According to r2SCAN+U, VSi2O6 (No. 15) has a formation energy of -2.8 eV/atom.
At the r2SCAN meta-GGA level, rutile tantalum dioxide (No. 136) shows a formation energy of -2.8 eV/atom.
According to revTPSS, Ti3Mn2Ag (P4/mmm) has a formation energy of -0.2 eV/atom.
According to HSE06 hybrid DFT, In4Sb3P (No. 215) has a formation energy of -0.2 eV/atom.
According to r2SCAN meta-GGA, MnNiAl2 (No. 123) has a formation energy of -0.5 eV/atom.
According to r2SCAN meta-GGA, Gd3Ag4Cd2 (Amm2) has a formation energy of -0.3 eV/atom.
At the r2SCAN meta-GGA level, CeRh2B2C (No. 139) shows a formation energy of -0.7 eV/atom.
At the r2SCAN meta-GGA level, calcium silicon nitride (CaSiN2) (No. 64) shows a formation energy of -1.4 eV/atom.
Experimentally, PdTe (P63/mmc) has a formation enthalpy of -39 kJ/mol (298 K). According to r2SCAN meta-GGA, kotulskite (PdTe) (P63/mmc) has a formation energy of -0.4 eV/atom.
At the r2SCAN+U level, CeNi(BO3)2 (No. 148) shows a formation energy of -2.7 eV/atom.
At the r2SCAN meta-GGA level, Hg2BeTe3 (No. 44) shows a formation energy of -0.3 eV/atom.
In the lab, BN (P63mc) shows a formation enthalpy of -1.36 eV/atom (w-BN (wurtzitic), 298 K, derived from measured w-BN to h-BN transformation enthalpy, differential scanning calorimetry). According to r2SCAN meta-GGA, w-boron nitride (No. 186) has a formation energy of -1.3 eV/atom.
At the r2SCAN meta-GGA level, Zn3Ta2O8 (No. 15) shows a formation energy of -2.4 eV/atom.
At the r2SCAN meta-GGA level, Pu3Al (Pm-3m) shows a formation energy of -0.3 eV/atom.
According to r2SCAN+rVV10, Cd2Zn2TeSe3 (No. 5) has a formation energy of -0.7 eV/atom.
According to r2SCAN meta-GGA, Y2NiOs3 (P63/mmc) has a formation energy of -0.3 eV/atom.